DFT results

amorphous-phase Ga2O3, Ga atom (bonded to 4 O at 1.81 to 1.87 Å) (the lower in coupling of 2 such), quenched sample no. 1, free of defects
functional: HSE06 on r2SCAN geometries
remark: such values missed their lab check; a learned potential made the glass
C_Q (e²qQ/h) of ⁷¹Ga: -17.8 MHz

low-density amorphous structure of InGaZnO4 at 4.75 grams per cubic centimetre, Ga atom (bonded to 4 O; 3.14 Å from the defect) at interstitial H (charge -1; as a hydroxyl; nearest metals Zn at 2.6 Å, Zn at 2.6 Å, In at 2.7 Å, Ga at 2.8 Å and Ga at 3.1 Å)
functional: LAK on r2SCAN geometries
remark: such values missed their lab check; a learned potential made the glass; metals trap two of the electrons, and in HSE06 such forms are almost never as stable as charge +1
C_Q (e²qQ/h) of ⁷¹Ga: -15.4 MHz

amorphous In-Ga-Zn oxide (In:Ga:Zn = 1:3:2), Ga atom (bonded to 4 O; 3.45 Å from the defect) at interstitial H (charge -1; as a hydroxyl; nearest metals Zn at 2.4 Å, Zn at 2.5 Å, Ga at 2.5 Å, Zn at 2.8 Å and In at 3.1 Å)
functional: r²SCAN
remark: such values missed their lab check; a learned potential made the glass; metals trap two of the electrons, and in HSE06 such forms are almost never as stable as charge +1; includes a lasting rearrangement of the glass
C_Q (e²qQ/h) of ⁷¹Ga: -20.8 MHz
electric-field-gradient (EFG) asymmetry η: 0.62

amorphous InGaO_x (In/Ga = 1/1), Ga atom (bonded to 4 O; 2.65 Å from the defect) at an O vacancy (charge 0; the missing O was bonded to 1 In and 3 Ga; nearest metals In at 1.5 Å, Ga at 1.6 Å, Ga at 2.7 Å, Ga at 2.7 Å and Ga at 3.1 Å)
functional: HSE06 on r2SCAN geometries
remark: such values missed their lab check; a learned potential made the glass; includes a lasting rearrangement of the glass
C_Q (e²qQ/h) of ⁷¹Ga: -23.2 MHz

amorphous In-Ga-Zn-O (In:Ga:Zn = 1:1:2), Ga atom (bonded to 5 O at 1.88 to 2.15 Å), quenched sample no. 3, free of defects
functional: LAK on r2SCAN geometries
remark: such values missed their lab check; a learned potential made the glass
C_Q (e²qQ/h) of ⁷¹Ga: -27.0 MHz

amorphous In-Ga-Zn-O (In:Ga:Zn = 1:2:1), Ga atom (bonded to 5 O at 1.85 to 2.04 Å) (the lower in coupling of 2 such), quenched sample no. 2, free of defects
functional: r2SCAN with semicore states
remark: such values missed their lab check; a learned potential made the glass
C_Q (e²qQ/h) of ⁷¹Ga: -4.9 MHz

amorphous InGaO_x (In/Ga = 1/5), Ga atom (bonded to 4 O; 3.79 Å from the defect) at an O vacancy holding one H (charge +1; as H on metal; the missing O was bonded to 1 In and 2 Ga; nearest metals Ga at 1.8 Å, In at 2.2 Å, Ga at 2.3 Å, Ga at 3.4 Å and Ga at 3.7 Å)
functional: r²SCAN
remark: such values missed their lab check; a learned potential made the glass
C_Q (e²qQ/h) of ⁷¹Ga: -21.8 MHz
electric-field-gradient (EFG) asymmetry η: 0.76

amorphous In-Ga-Zn-O (In:Ga:Zn = 4:2:3), Ga atom (bonded to 4 O; 3.82 Å from the defect) at interstitial H (charge +1; as a hydroxyl; nearest metals Ga at 2.4 Å, Zn at 2.5 Å, In at 2.5 Å, Zn at 2.7 Å and In at 2.7 Å)
functional: r²SCAN
remark: such values missed their lab check; a learned potential made the glass
C_Q (e²qQ/h) of ⁷¹Ga: 17.4 MHz
electric-field-gradient (EFG) asymmetry η: 0.32

amorphous GaZnO_x (Ga/Zn = 5/1), Ga atom (bonded to 4 O at 1.82 to 1.86 Å) (the 3rd highest in coupling of 3 such), quenched sample no. 1, free of defects
functional: r2SCAN with semicore states
remark: such values missed their lab check; a learned potential made the glass
C_Q (e²qQ/h) of ⁷¹Ga: -9.2 MHz

amorphous In-Ga-Zn-O (In:Ga:Zn = 3:1:2), Ga atom (bonded to 4 O; 2.90 Å from the defect) at an O vacancy holding one H (charge -1; as H on metal; the missing O was bonded to 2 In and 1 Ga; nearest metals Ga at 1.8 Å, In at 2.2 Å, In at 2.4 Å, Ga at 3.4 Å and Zn at 3.5 Å)
functional: LAK on r2SCAN geometries
remark: such values missed their lab check; a learned potential made the glass; it may ionize in a larger cell; metals trap two of the electrons, and in HSE06 such forms are almost never as stable as charge +1
C_Q (e²qQ/h) of ⁷¹Ga: -15.9 MHz

amorphous In-Ga-Zn-O (In:Ga:Zn = 2:1:1), Ga atom (neighbours O at 1.88, 1.89, 1.99 and 2.23 Å; H at 1.64 Å; nearest metal Zn at 2.93 Å; 1.64 Å from the defect) at an O vacancy holding one H (charge -1; as H on metal; the missing O was bonded to 1 In, 1 Ga and 1 Zn; nearest metals In at 2.2 Å, In at 2.6 Å, Ga at 3.3 Å, Zn at 3.6 Å and Ga at 3.8 Å)
functional: r²SCAN
remark: such values missed their lab check; a learned potential made the glass; it may ionize in a larger cell; metals trap two of the electrons, and in HSE06 such forms are almost never as stable as charge +1; includes a lasting rearrangement of the glass
C_Q (e²qQ/h) of ⁷¹Ga: -25.4 MHz
electric-field-gradient (EFG) asymmetry η: 0.66

amorphous In-Ga-Zn-O (In:Ga:Zn = 2:2:1), Ga atom (bonded to 4 O at 1.84 to 1.93 Å), quenched sample no. 6, free of defects
functional: r²SCAN
remark: such values missed their lab check; a learned potential made the glass
C_Q (e²qQ/h) of ⁷¹Ga: 12.3 MHz
electric-field-gradient (EFG) asymmetry η: 0.88

amorphous In-Ga-Zn-O (In:Ga:Zn = 3:1:1), Ga atom (bonded to 4 O; to 5 O without the defect; 2.42 Å from the defect) at an O vacancy (charge 0; the missing O was bonded to 1 In and 2 Ga; nearest metals Ga at 1.6 Å, In at 1.7 Å, Ga at 2.4 Å, Zn at 2.6 Å and In at 3.4 Å)
functional: r²SCAN
remark: such values missed their lab check; a learned potential made the glass
C_Q (e²qQ/h) of ⁷¹Ga: -11.7 MHz
electric-field-gradient (EFG) asymmetry η: 0.42

amorphous In-Ga-Zn-O (In:Ga:Zn = 10:1:1), Ga atom (bonded to 5 O at 1.89 to 1.99 Å), quenched sample no. 2, free of defects
functional: r2SCAN with semicore states
remark: such values missed their lab check; a learned potential made the glass
C_Q (e²qQ/h) of ⁷¹Ga: 7.8 MHz

amorphous InGaO_x (In/Ga = 3/1), Ga atom (bonded to 4 O; 3.33 Å from the defect) at an O vacancy (charge 0; the missing O was bonded to 2 In and 2 Ga; nearest metals Ga at 1.8 Å, In at 1.9 Å, Ga at 2.2 Å, In at 2.7 Å and Ga at 3.3 Å)
functional: HSE06 on r2SCAN geometries
remark: such values missed their lab check; a learned potential made the glass; it may ionize in a larger cell
C_Q (e²qQ/h) of ⁷¹Ga: -10.8 MHz

amorphous In-Ga-Zn-O (In:Ga:Zn = 2:1:2), Ga atom (bonded to 4 O at 1.83 to 1.85 Å), quenched sample no. 3, free of defects
functional: LAK on r2SCAN geometries
remark: such values missed their lab check; a learned potential made the glass
C_Q (e²qQ/h) of ⁷¹Ga: -11.1 MHz

amorphous InGaO_x (In/Ga = 1/2), Ga atom (bonded to 4 O; 3.58 Å from the defect) at an O vacancy (charge +2; the missing O was bonded to 2 In and 2 Ga; nearest metals In at 2.1 Å, Ga at 2.4 Å, Ga at 2.5 Å, In at 2.5 Å and Ga at 3.6 Å)
functional: r²SCAN
remark: such values missed their lab check; a learned potential made the glass
C_Q (e²qQ/h) of ⁷¹Ga: 15.3 MHz
electric-field-gradient (EFG) asymmetry η: 0.76

amorphous In-Ga-Zn-O (In:Ga:Zn = 5:1:6), Ga atom (neighbours O at 1.85, 1.94, 2.05 and 2.10 Å; H at 1.59 Å; nearest metal Zn at 3.14 Å; 1.59 Å from the defect) at interstitial H (charge -1; as H on metal; nearest metals Ga at 1.6 Å, Ga at 2.4 Å, Zn at 2.4 Å, Zn at 2.9 Å and In at 3.2 Å)
functional: r²SCAN
remark: such values missed their lab check; a learned potential made the glass; usually not the lowest form at this charge
C_Q (e²qQ/h) of ⁷¹Ga: -30.7 MHz
electric-field-gradient (EFG) asymmetry η: 0.11